Calculated properties

the first activated complex formed as H₃PO₄ splits the zirconium–oxygen bond of Zr(OH)₃-OZr(OH)₃ (a cluster mimicking ZrO₂) in aqueous solution (4 further explicit waters, etchant at 1 mol/L, a path on which the metal first binds the new group; at this point: Zr-O forms) was studied in ωB97M-V/SMD//B3LYP-D4, where its Zr-O Wiberg bond order (bond to the leaving group) equals 0.45, its intrinsic atomic orbital charge on the central Zr equals 1.75 e, its intrinsic atomic orbital charge on the leaving O equals -0.82 e and its Zr-O Wiberg bond order (forming bond) equals 0.10.
Within HSE06 hybrid DFT, a Zn atom (bonded to 4 O at 1.94 to 2.14 Å; 2.8 Å from the defect's centre; 0.4 Å into the amorphous InGaZn4O7 from the interface) at an O vacancy with added F (charge +1; 1.0 Å into the amorphous InGaZn4O7 from the interface) in a stack of all-amorphous Al₂O₃-on-InGaZn₄O₇ stack (remark: one small model of the interface; includes a wider rearrangement of the stack) is found to have an intrinsic-atomic-orbital (IAO) charge of Zn (ground state) of 1.51 e.
Within HSE06 hybrid DFT, the (N_O–Zr_Hf) defect complex in monoclinic hafnia (charge 0, spin 1/2, on the O site with 3 Hf at a mean 2.08 Å, about C1 symmetry, nucleus: Hf with 6 O at 2.04 to 2.23 Å and 1 N at 2.10 Å, 2.1 Å from the atom with the most spin) (remark: this charge is never the stable one) is found to have a net spin on the atom (in its Voronoi cell) of -0.002 electrons, a net s spin on the atom (in its PAW sphere) of -0.001 electrons and a net d spin on the atom (in its PAW sphere) of -0.005 electrons.
Within r2SCAN meta-GGA, an H atom (neighbours Ga at 1.58 Å (which has 3 O), Ga at 1.81 Å (4 O); nearest O at 2.23 and 2.63 Å) at an O vacancy holding one H (charge +1; as H on metal; the missing O was bonded to 3 Ga; nearest metals Ga at 1.7 Å, Ga at 1.9 Å, Ga at 2.3 Å, Ga at 3.0 Å and Ga at 3.7 Å) in Ga₂O₃ with an amorphous structure (remark: such values missed their lab check, which had only other elements; a learned potential made the glass) is found to have a quadrupole coupling C_Q of ²H of 0.094 MHz and a field-gradient asymmetry η of 0.22.
Ge diffusion along the coincidence interface of Ir(111) with Ti-terminated TiN(111) (matched at 16:13 surface cells, rotated by 13.9°, TiN strained by 0.8% and 0.8%) was studied in r2SCAN meta-GGA (remark: this method missed its lab check; an idealized interface; metastable, as the host can rebuild around the defect), where its migration barrier of the pair of substitutional Ge and a vacancy on Ir sites (along [-101]) equals 2.34 eV and its migration barrier of the pair of substitutional Ge and a vacancy on Ir sites (along [1-21]) equals 2.34 eV.
Within PBEsol on r2SCAN geometries, Ta migration by the vacancy mechanism in Ti2CN in I41/amd (an ordered alloy, on Ti's site, paired with a vacancy of Ti) (remark: not checked against measurements; activation energies built on it missed their lab check) is found to have a migration barrier (along [100]) of 4.99 eV, a upper bound on the migration barrier (in all three dimensions) of 5.75 eV and a top of the highest hop in which the guest moves (above the lowest guest-vacancy pair) of 4.99 eV.
Within r2SCAN meta-GGA, an O atom (bonded to 3 Ga at 1.81 to 2.13 Å) in a-Ga-Zn-O (cation ratio Ga:Zn = 2:1) (pristine, quenched model 7) (remark: such values missed their lab check; a learned potential made the glass; the sign means little, as η is near 1) is found to have a quadrupole coupling C_Q of ¹⁷O of -3.91 MHz and a field-gradient asymmetry η of 0.97.
Within r2SCAN molecular dynamics, the recoil ejection of Br from the surface of ruthenium (0001) (clean starting surface, added bromine coverage 1.3 nm⁻²) (3.94 eV Br recoil perpendicular to and away from the surface, outermost site, 3 Br–Ru surface bonds, cell area 0.76 nm², 0 K, one run) is found to have a rise of the Br (at 17.17 fs) of 0.51 Å, a rise of the Br (at 37.62 fs) of 1.05 Å, a rise of the Br (at 62.57 fs) of 1.58 Å, a rise of the Br (at 88.28 fs) of 2.02 Å and a rise of the Br (at 124.07 fs) of 2.52 Å.
An O atom (bonded to 4 In; 2.53 Å from the defect) at an O vacancy with one H 3.3 Å away (charge -1; as H on metal; the missing O was bonded to 3 In; the metals nearest to the vacant site are In at 1.4 Å, In at 1.9 Å, In at 2.3 Å, In at 3.1 Å and In at 3.8 Å) in amorphous In2O3 was studied in HSE06 on r2SCAN geometries (remark: such values missed their lab check; a learned potential made the glass; metals trap two of the electrons, and in HSE06 such forms are almost never as stable as charge +1), where its quadrupole coupling C_Q of ¹⁷O equals 0.74 MHz.
the W/o-Hf₀.₅Zr₀.₅O₂/W stack in short circuit ((001)-oriented Pca2_1 film, (110)-oriented metal) (8 cation planes thick, ordered alloy, bcc W strained to fit the film, single domain, polarization counted from cubic fluorite, with Ga in place of all the outermost cations and 1/2 O removed for each outermost cation at its top interface, polarized toward the top interface) was studied in PBEsol on r2SCAN+rVV10 geometries (remark: not checked against measurements; an interface reacted), where its out-of-plane electric field in the film (negative if it opposes the polarization) equals 1.8 MV/cm.
Within r2SCAN+rVV10, polar orthorhombic (Pca21) Hf₀.₅Zr₀.₅O₂ with Zn on 6.25% of the cation sites and W on 6.25% of the cation sites (fully relaxed, one Hf₁₄Zr₁₄Zn₂W₂O₆₄ special quasirandom structure (SQS), single-domain, x_1 along the long axis and x_3 along P, with P referenced to fluorite) is found to have a clamped-ion piezoelectric constant e33 of 0.63 C/m², an internal-strain part of the piezoelectric constant e33 of -2.21 C/m² and a clamped-ion elastic constant C33 of 438 GPa.
The point defect Fe_B in boron nitride (BN) in F4̄3m, cubic (net spin moment: 5 μB for charge 0, 4 μB for charge -1) was studied in r2SCAN meta-GGA (remark: such values missed their lab check), where its emission width at 0 K (electron capture at charge 0) equals 0.54 eV and its emission width at 0 K (hole capture at charge -1) equals 0.53 eV.
Within r2SCAN+rVV10, layered hexagonal AlN co-doped with 12.5 cat% Li and 12.5 cat% P, held flat (0 GPa, Al₃₆Li₆P₆N₄₈ quasirandom supercell, single configuration) is found to have a volume per cation site of 19.19 Å³ and a c/a ratio of 1.250.
the binding of C₁₀H₈N₂ to [Ga(H₂O)₆]³⁺ in water to give [Ga(C₁₀H₈N₂)(H₂O)₄]³⁺ and 2 H₂O (ligand, in any protonation state: 2,2′-bipyridine) was studied in ωB97M-V/SMD//B3LYP-D4 with no outer waters (remark: this method missed its lab check; the method's mean absolute error on like measurements is 9.3 log units), where its log10 of the binding constant at 25 °C equals 13.7 and its standard Gibbs energy of reaction at 25 °C equals -78.1 kJ/mol.
Within (RPA+rSE)@PBEsol//r2SCAN+rVV10, the reaction O(surface) + 2 HCl(g) → 2 Cl(surface) + H2O(g) on clean TiO₂-terminated tetragonal SrTiO₃(001) surface after substitution of 2.5 O nm⁻² by 2 Cl each (surface unit cell of 1.21 nm²) (remark: not checked against measurements; rSE may overbind here) is found to have a mean reaction energy (from zero up to this coverage) of -1.55 eV.
HCOOH* dissociating to HCOO* + H* on Ir(111) at 2.5 Me-amd/nm² (1.61 nm² cell, Me-amd: N,N'-dimethylacetamidinate) was studied in optB88-vdW//rev-vdW-DF2 (remark: the same calculation in rev-vdW-DF2 missed its lab check on clean surfaces' barriers; the barrier may be too high, as the path starts above the reactants' lowest state), where its activation barrier from the adsorbed reactant equals 0.42 eV and its reverse activation barrier from the separately adsorbed products equals 0.88 eV.
Within r2SCAN+rVV10 on rescaled r2SCAN geometries, the V_Rh–Ar complex in rhodium silicide (RhSi) in Pnma, orthorhombic (Ar at Rh vacancy, 3 Rh and 5 Si neighbours, host Si displaced off lattice sites, vacancy formation included, Ar gas and elemental Rh references) (remark: not checked against measurements) is found to have a solution energy (without zero-point energy) of 8.41 eV and a solution energy (with zero-point energy from r2SCAN) of 8.45 eV.
Within rev-vdW-DF2, an ordered monolayer of the carboxylic acid C19H38O2 (R-COOH → RCOO* + H*, R = octadecyl, H* on a surface anion) on clean rutile TiO₂ (110) surface (2.61 molecules/nm², 1 per cell) (remark: sensitive to the slab's thickness) is found to have a number of gauche bonds in the tails of 0 per cell, a mean number of bonds to the surface of 2 per molecule and a mean bond length from the molecule's O to the surface's Ti of 2.08 Å.
Within LC-ωPBE-D3(BJ)/SMD//B3LYP-D4, the aqueous cleavage of the Si-C bond of Si(OH)3-CH3 (a cluster model of a low-k organosilicate) by HF (1 further explicit water, etchant at 1 mol/L, associative path) (remark: this method missed its lab check) is found to have a Gibbs energy barrier at 25 °C (largest rise from the reactants or any minimum reached first) of 168.7 kJ/mol and a log10 of the Eyring rate per bond in s⁻¹ (25 °C, 1 mol/L of etchant) of -16.8.
Within harmonic transition-state theory on rev-vdW-DF2, the reaction NiCl2* → NiCl* + Cl* on Ni(111) (remark: this method missed its lab check on barriers) is found to have a log10 of the forward rate constant in s⁻¹ (200 °C) of 9.3, a log10 of the forward rate constant in s⁻¹ (300 °C) of 9.8, a log10 of the forward rate constant in s⁻¹ (400 °C) of 10.3, a log10 of the backward rate constant in s⁻¹ (300 °C, per site at unit coverages) of 11.3 and a log10 of the reaction probability per collision from the gas (300 °C) of 0.0.
An O atom (bonded to 1 In, 1 Ga and 2 Zn at 1.87 to 2.16 Å) in a-InGaZnO (In:Ga:Zn = 1:1:4) (pristine, quenched model 5) was studied in HSE06 on r2SCAN geometries (remark: such values missed their lab check; a learned potential made the glass), where its quadrupole coupling C_Q of ¹⁷O equals -2.45 MHz.
An O atom (bonded to 4 In; 2.58 Å from the defect) at interstitial H (charge +1; as a hydroxyl; nearest metals In at 2.7 Å, In at 2.7 Å, In at 2.7 Å, In at 3.2 Å and In at 3.2 Å) in a-InGaZnO (In:Ga:Zn = 10:1:1) was studied in LAK on r2SCAN geometries (remark: such values missed their lab check; a learned potential made the glass; the structure isn't a minimum in HSE06), where its quadrupole coupling C_Q of ¹⁷O equals 2.16 MHz.
Sb migration by the vacancy mechanism in AuAl2 in Fm-3m (on Al's site, paired with a vacancy of Al) was studied in RPBE on r2SCAN geometries (remark: not checked against measurements), where its solute-vacancy binding energy (positive if they attract) equals 0.55 eV.
An O atom (bonded to 4 Zn; 3.55 Å from the defect) at interstitial H (charge -1; as a hydroxyl; nearest metals Zn at 2.5 Å, Ga at 2.5 Å, Zn at 2.6 Å, Ga at 2.7 Å and Zn at 2.8 Å) in a-InGaZnO (In:Ga:Zn = 1:1:2) was studied in r2SCAN meta-GGA (remark: such values missed their lab check; a learned potential made the glass; metals trap two of the electrons, and in HSE06 such forms are almost never as stable as charge +1; includes a lasting rearrangement of the glass), where its quadrupole coupling C_Q of ¹⁷O equals 2.29 MHz and its field-gradient asymmetry η equals 0.33.